Computed values

B8LuSc3 (P6/mmm) by HISS → bulk modulus 203 GPa
Al2LaO6Y (R-3) by PBEsol → bulk modulus 144 GPa